compound; system; theory; remark; result
3.7 O/nm² adsorbed on the initially bare 4H-SiC (11-20) surface; reaction 1/2 O2(g) → O(surface), 1.07 nm² supercell; RPBE//r²SCAN+rVV10; "r2SCAN+rVV10 missed its lab check on metals; a lower structure may exist; a rebuilt layer, which a real surface needn't reach"; "mean reaction energy (from zero up to this coverage) -3.74 eV; mean reaction energy (from 0.9 per nm² up to this coverage) -4.14 eV"
Ge(111), with one H on each top Ge atom, after replacing 2.4 H per nm² by Br; reaction H(surface) + HBr(g) → Br(surface) + H2(g), 1.25 nm² cell; r²SCAN+rVV10; this method missed its lab check on metals; "mean reaction energy (from zero up to this coverage) -0.92 eV; mean reaction energy (from 0.8 per nm² up to this coverage) -0.92 eV"
H/GaN(10-10) with 6.1 H atoms nm⁻² adsorbed on the originally clean surface; reaction 1/2 H2(g) → H(surface), 0.99 nm² supercell; rev-vdW-DF2//r²SCAN+rVV10; not checked against measurements; "mean reaction energy (from zero up to this coverage) -0.88 eV; mean reaction energy (from 4.1 per nm² up to this coverage) -0.80 eV"
initially bare Si(111), with adatoms and rest atoms (2×2), after adsorbing 7.8 HF per nm²; reaction HF(g) → HF(surface, split or whole), 1.53 nm² cell; r²SCAN+rVV10; "this method missed its lab check on metals; a rebuilt layer, which a real surface needn't reach"; "mean reaction energy (from zero up to this coverage) -2.30 eV; mean reaction energy (from 5.9 per nm² up to this coverage) -0.80 eV"
S-adsorbed Rh(111) (θ = 12.1 S/nm², initially adsorbate-free surface); reaction H2S(g) → S(surface) + H2(g), 0.75 nm² supercell; RPBE//r²SCAN+rVV10; "r2SCAN+rVV10 missed its lab check; a rebuilt layer, which a real surface needn't reach; r2SCAN+rVV10's magnetism here may be an artefact"; mean reaction energy (from zero up to this coverage) -0.76 eV
diamond(111), with one H on each top C atom, after replacing 13.7 H per nm² by Cl; reaction H(surface) + 1/2 Cl2(g) → Cl(surface) + 1/2 H2(g), 0.88 nm² supercell; RPBE//r²SCAN+rVV10; "r2SCAN+rVV10 missed its lab check on metals; this coverage is unstable against its neighbours, or a lower structure was missed"; mean reaction energy (from zero up to this coverage) 1.59 eV
fluorinated monoclinic ZrO2(001) with a bridging F coverage of 7.5 per nm², in which 0.9 O per nm² have been replaced by 2 F each; reaction O(surface) + F2(g) → 2 F(surface) + 1/2 O2(g), 1.07 nm² supercell; rev-vdW-DF2//r²SCAN+rVV10; "not checked against measurements; a rebuilt layer, which a real surface needn't reach"; mean reaction energy (from zero up to this coverage) -4.63 eV